Simulation summary

At the r2SCAN+rVV10 level, one Mo atom on a suspended 1H-MoS₂ monolayer having a single upper-face S vacancy, with 4% biaxial tensile strain (adsorbed from above) (remark: this method missed its lab check) shows a z (mid-plane of the sheet = 0) of 1.84 Å.
At the rev-vdW-DF2 level, one W atom on free-standing monolayer 1H-TaS2 with O in place of one S of the upper face (where it lands from below) (remark: the same calculation in r2SCAN+rVV10 missed its lab check) shows a z (mid-plane of the sheet = 0) of -1.76 Å.
At the r2SCAN+rVV10 level, lone zinc adatom on suspended monolayer 1H-MoS₂ with one oxygen dopant replacing an S atom of the upper face (adsorbed state for incidence from below) (remark: this method missed its lab check) shows a z (mid-plane of the sheet = 0) of -4.23 Å.
According to r2SCAN+rVV10, Mo adatom on a free-standing 1T-PtS₂ monolayer containing a single top-layer S vacancy (adsorbed state for incidence from below) (remark: this method missed its lab check) has a z (mid-plane of the sheet = 0) of -2.39 Å.